film of a-HfMgO3 on GaN; r2SCAN with hybrid band edges (remark: a learned potential made the glass; this method failed a lab check: barrier for electrons); ΔE_c (insulator minus the semiconductor): 1.75 eV